DFT results

formula & space group & system & theory & calculated largest eigenvalue gap in the neighborhood of the Fermi level [eV] & calculated E$_{LUMO}$ − E$_{HOMO}$ [eV] & measured \\
\hline
CsSr2Nb3O10 & P4/mmm & Ta substituting for Nb (6-fold site), 1 in 6 & RS-DDH & 3.979 & 3.979 & - \\
γ-InSe & R3m & Cu substituting for Se (site 1 of 2), 1 in 14 & HSE06 & 0.983 & 0.000 & undoped InSe (γ, R3m): band gap = 1.25 eV (single crystal, 298 K, PL peak energy, exfoliated multilayer flake about 20 nm thick, photoluminescence) \\
orthorhombic In$_{2}$Al$_{2}$P$_{3}$As & Fmm2, no. 42 & neutral Al-on-In antisite defect (Al$_{In}$), simulation box of 32 atoms & DD-RSH-CAM & 2.106 & 2.106 & - \\
tetragonal Ca$_{6}$Sn$_{2}$NF & I4/mmm, no. 139 & - & mTASK & 1.022 & 1.022 & - \\